Task: estimate the transition-state theory on r2SCAN+rVV10 result for the reaction O-Si(SiCl3)Cl2* + H2O + NH3 → O-Si(SiCl3)Cl(OH)* + NH3·HCl (co-reactant's ligand exchange; following O-H* + Si2Cl6 → O-Si(SiCl3)Cl2* + HCl; the grafted Si is bonded to one O of the surface; SiCl3 = trichlorosilyl) on SiO2(101) (α-cristobalite, 4.9 single silanols/nm²) (lateral cell size 1.63 nm²) (remark: this method missed its lab check on barriers; the products lie above the transition state).
Answer: log10(k/s⁻¹) from the adsorbed state at 100 °C 9.8, log10(k/s⁻¹) from the adsorbed state at 200 °C 10.3, log10(k/s⁻¹) from the adsorbed state at 300 °C 10.7 and log10(k/s⁻¹) from the adsorbed state at 400 °C 10.9